When a 5-layer stack of H-MoTe2 in AbA BcB CaC BcB CaC stacking (bottom-up stacking notation, uppercase anions) is calculated with optB86b-vdW (remark: not checked against measurements), the lattice constant (fixed at the lone layer's) is 3.518 Å, the electrostatic potential step (vacuum above minus below) is -114.2 mV and the out-of-plane 2D polarization (positive upward) is -1.011 pC/m.